Simulation summary

Bi1 Sc1 Te3 in R3m by DFT (r2SCAN) => total magnetic moment per atom 0.00 Bohr magnetons per atom
Ir1 S1 Sb1 in Pca21 by DFT (r2SCAN) => total magnetic moment per atom 0.00 Bohr magnetons per atom
C2 Ge2 Zr3 in R-3m by DFT (r2SCAN) => total magnetic moment per atom 0.00 Bohr magnetons per atom
Cs8 O12 Pb7 Sn1 in P21/m by hybrid DFT (HSE06) => total magnetic moment per atom 0.00 Bohr magnetons per atom
Ga1 Rb1 S4 Zn2 in C2/c by DFT (r2SCAN) => total magnetic moment per atom 0.00 Bohr magnetons per atom
N8 O2 Ti9 in P-1 by DFT (r2SCAN) => total magnetic moment per atom 0.00 Bohr magnetons per atom
Cu3 Ir2 Sc1 Sn5 Zr4 in C2 by DFT (r2SCAN) => total magnetic moment per atom 0.00 Bohr magnetons per atom
As6 Ge1 Pd4 Rh3 Ti6 in R3 by DFT (r2SCAN) => total magnetic moment per atom 0.00 Bohr magnetons per atom
Li2Al2TiSi3O12 in P21 by DFT (r2SCAN) => total magnetic moment per atom 0.00 Bohr magnetons per atom
ScAlO3 perovskite in Pnma by r2SCAN+rVV10 => total magnetic moment per atom 0.00 Bohr magnetons per atom
Ca1 Ga4 Nb1 S1 in P4/nmm by DFT (r2SCAN) => total magnetic moment per atom 0.00 Bohr magnetons per atom
Cu1 O1 Te1 Y1 in P4/nmm by hybrid DFT (HSE06) => total magnetic moment per atom 0.00 Bohr magnetons per atom
Ca1 Gd3 N8 Tb4 in R-3m by DFT (r2SCAN) (remark: 4f moments left out) => total magnetic moment per atom 1.25 Bohr magnetons per atom
H4 Rb5 in P-3m1 by r2SCAN+rVV10 => total magnetic moment per atom 0.00 Bohr magnetons per atom
InAsO4 (indium arsenate) in P21/c by r2SCAN+rVV10 => total magnetic moment per atom 0.00 Bohr magnetons per atom
KV10S4 in P4/mmm by DFT (r2SCAN) => total magnetic moment per atom 0.00 Bohr magnetons per atom
Ba2 O3 Zn1 in Immm by r2SCAN+rVV10 => total magnetic moment per atom 0.00 Bohr magnetons per atom
Sr6WO6F6 in R-3 by r2SCAN+rVV10 => total magnetic moment per atom 0.00 Bohr magnetons per atom
B1 Li1 N2 Pr2 Te2 in C2 by r2SCAN+rVV10 (remark: 4f moments left out; the magnetic order is undecided) => total magnetic moment per atom 0.03 Bohr magnetons per atom
Ag1 La3 Se7 Si1 in P63 by r2SCAN+rVV10 => total magnetic moment per atom 0.00 Bohr magnetons per atom
Na16 O32 Te1 W7 in P-43m by DFT (r2SCAN) => total magnetic moment per atom 0.00 Bohr magnetons per atom
As4 Mg23 N8 Sb4 Zn1 in Pmm2 by DFT (r2SCAN) => total magnetic moment per atom 0.00 Bohr magnetons per atom
corundum-type Mg4Ta2O9 in P-3c1 by DFT (r2SCAN) => total magnetic moment per atom 0.00 Bohr magnetons per atom
Hg2 Pd4 Sb1 Te2 in P63/mmc by DFT (r2SCAN) => total magnetic moment per atom 0.00 Bohr magnetons per atom